DFT results

Sc5Au2Ga2 [Cmce] | r²SCAN | formation energy from the elements -0.71 eV atom⁻¹
Tl₂VBr₅Cl [I4mm, no. 107] | r2SCAN+U+rVV10 | formation energy from the elements -0.97 eV atom⁻¹
Zr₂AgIn₂ [C2/m, no. 12] | r²SCAN | formation energy from the elements -0.23 eV atom⁻¹
La₃Cu₂B₂N₃ [I4/mmm, no. 139] | r²SCAN | formation energy from the elements -1.02 eV atom⁻¹
ZrZn [Pm3̄m, no. 221] | r²SCAN | formation energy from the elements -0.32 eV atom⁻¹
La₂MnNiGe₄ [Amm2, no. 38] | r²SCAN | formation energy from the elements -0.70 eV atom⁻¹
Y₅Ge₃C [P6₃/mcm, no. 193] | r²SCAN | formation energy from the elements -0.86 eV atom⁻¹
LaPd₇Cu₅ [Imm2, no. 44] | r²SCAN | formation energy from the elements -0.34 eV atom⁻¹
BaNi₉As₅ [P6₃/mmc, no. 194] | r²SCAN | formation energy from the elements -0.48 eV atom⁻¹
YNi4P3 [P4/mmm] | r²SCAN | formation energy from the elements -0.86 eV atom⁻¹
CaMnTeO6 [P-31c] | r2SCAN+U | formation energy from the elements -2.05 eV atom⁻¹
K2Na3TlO4 [Pnnm] | r²SCAN | formation energy from the elements -1.32 eV atom⁻¹
Y₂Pd₂Sn [P4/mbm, no. 127] | r²SCAN | formation energy from the elements -0.96 eV atom⁻¹
CdC₂O₄·3H₂O [P1̄, no. 2] | r2SCAN+rVV10 | formation energy from the elements -1.18 eV atom⁻¹
K₃Ca₂HfO₆ [C2/m, no. 12] | r²SCAN | formation energy from the elements -2.58 eV atom⁻¹
Rb₃Ho₃PaS₈ [R3̄m, no. 166] | r2SCAN+rVV10 | formation energy from the elements -2.12 eV atom⁻¹
Hf8Sn [I4/mmm] | r²SCAN | formation energy from the elements -0.11 eV atom⁻¹
C₆H₄KN₃O₃S [P2₁2₁2₁, no. 19] | r2SCAN+rVV10 | formation energy from the elements -0.36 eV atom⁻¹
Fe2PtCu [I4/mmm] | r²SCAN | formation energy from the elements -0.14 eV atom⁻¹
ScCo₂RhB [P4/mmm, no. 123] | r²SCAN | formation energy from the elements -0.46 eV atom⁻¹
MnAg4Au5 [P4/mmm] | r²SCAN | formation energy from the elements -0.10 eV atom⁻¹
Hf₂CSb [P6₃/mmc, no. 194] | r²SCAN | formation energy from the elements -0.83 eV atom⁻¹
MnTiS₄ [P2/m, no. 10] | r2SCAN+rVV10 | formation energy from the elements -1.12 eV atom⁻¹
AuGe₂ [Pnnm, no. 58] | r²SCAN | formation energy from the elements 0.08 eV atom⁻¹